Task: estimate the GAM result for Sr4Cu4Si3Ge5 (space group Cm) (remark: doubtful: it includes the strain energy of another functional's geometry).
Answer: energy of mixing from SrCuSi2 and SrCuGe2 in the Cmcm structure 9.146 meV/atom